Simulation summary

Crystal & Space group & Method & Theoretical direct band gap [eV] \\
\hline
SrCaCrF7 & Pnma & r²SCAN+U & 4.15 \\